First-principles data

Task: estimate the r2SCAN+rVV10 result for AcEuS$_2$ (space group P4/mmm, #123).
Answer: net magnetic moment 0.0 μB/atom

Task: estimate the r2SCAN+rVV10 result for potassium tetrabromoindate (space group Pnna, #52).
Answer: field gradient Vzz (K) -0.28 ×10²¹ V/m², field gradient's asymmetry (K) 0.75, quadrupole coupling size (K) 0.411 MHz, highest NQR line (K) 0.224 MHz, field gradient Vzz (In) -3.60 ×10²¹ V/m² and field gradient's asymmetry (In) 0.39

Task: estimate the HSE06 result for Y$_3$GeO$_8$H$_3$ (space group P2$_1$/m, #11).
Answer: calculated least direct gap 6.11 eV and calculated band gap with spin-orbit coupling 6.10 eV

Task: estimate the r2SCAN+rVV10 result for Ag2HgSiTe3Se (space group Cm).
Answer: distance to the next valence band 0.16 eV

Task: estimate the r2SCAN result for Sc3Hf4TiN8 (space group R-3m).
Answer: wavelength (dip in reflectance) 460 nm and reflectance (dip in reflectance) 6 %

Task: estimate the r2SCAN result for Pu$_3$HgCs$_2$O$_{12}$ (space group C2/m, #12).
Answer: nearest neighbours (Pu–O) 1.79 Å, nearest neighbours (Hg–O) 2.25 Å and nearest neighbours (Cs–O) 3.12 Å

Q: What does HSE06 give for SnCa$_2$Br$_6$ (space group R$\bar{3}$m, #166)?
A: The calculated band gap is 3.0 eV.

Q: What does r2SCAN give for WCa$_2$BaN$_4$ (space group Pbca, #61)?
A: The electrons per atom (filled shells, Ba 5p) is 6.0, the band centre from the valence band top (filled shells, Ba 5p) is -11.68 eV, the electrons per atom (filled shells, W 5d) is 3.8, the band centre from the valence band top (filled shells, W 5d) is -3.05 eV, the electrons per atom (filled shells, N 2p) is 4.5 and the band centre from the valence band top (filled shells, N 2p) is -1.63 eV.